Computed values

Yb<sub>2</sub>RuH<sub>6</sub> (space group Fm-3m, #225) / HSE06 / calculated minimum direct energy gap 1.65 eV / calculated SOC-corrected band gap 1.07 eV / calculated min. direct gap (incl. SOC) 1.07 eV
Ag<sub>5</sub>VS<sub>4</sub>Cl<sub>2</sub> (space group Amm2, #38) / r2SCAN / calculated minimum direct energy gap 0.66 eV
Rb<sub>2</sub>NiPt<sub>2</sub>S<sub>4</sub> (space group Fmmm, #69) / HSE06 / calculated minimum direct energy gap 2.12 eV / calculated SOC-corrected band gap 2.00 eV / calculated min. direct gap (incl. SOC) 2.07 eV
Ba<sub>2</sub>HfP<sub>2</sub>N<sub>6</sub> (space group R-3m, #166) / HSE06 / calculated minimum direct energy gap 2.34 eV / calculated SOC-corrected band gap 2.34 eV / calculated min. direct gap (incl. SOC) 2.34 eV
Li<sub>2</sub>AgF<sub>6</sub> (space group P4<sub>2</sub>/mnm, #136) / HSE06 / calculated minimum direct energy gap 2.11 eV
monoclinic K3Sr2UTe6 (space group C2/m, monoclinic) / HSE06 / calculated minimum direct energy gap 1.53 eV
K2MoBr5Cl (space group C2) / r2SCAN+U+rVV10 / calculated minimum direct energy gap 0.90 eV
Rb<sub>2</sub>OsCl<sub>4</sub>F<sub>2</sub> (space group I4/mmm, #139) / HSE06 / calculated minimum direct energy gap 2.21 eV
C<sub>10</sub>H<sub>10</sub>MnN<sub>4</sub>O<sub>10</sub> (space group P2<sub>1</sub>/c, #14) / HSE06 / calculated minimum direct energy gap 3.41 eV
GaOCl (gallium oxychloride) (space group Pmmn, #59) / HSE06 / calculated minimum direct energy gap 5.55 eV / calculated SOC-corrected band gap 5.35 eV
C3H7MnNO6 (space group Pna21) / r2SCAN+U+rVV10 / calculated minimum direct energy gap 3.70 eV
beta-silver iodate / HSE06 / calculated minimum direct energy gap 3.90 eV / calculated SOC-corrected band gap 3.78 eV / calculated min. direct gap (incl. SOC) 3.85 eV; vs measured: AgIO3 (Pca21): band gap 3.4 eV (approximate value)
K<sub>3</sub>SrF<sub>7</sub> (space group Cm, #8) / HSE06 / calculated minimum direct energy gap 2.68 eV
Mn(NH<sub>3</sub>)<sub>2</sub>F<sub>2</sub> (space group C2/m, #12) / HSE06 / calculated minimum direct energy gap 4.89 eV
InAl<sub>2</sub>F<sub>9</sub> (space group P321, #150) / HSE06 / calculated minimum direct energy gap 8.01 eV / calculated SOC-corrected band gap 7.85 eV
monoclinic Li3Pa2USe6 (space group C2/m, monoclinic) / HSE06 / calculated minimum direct energy gap 0.49 eV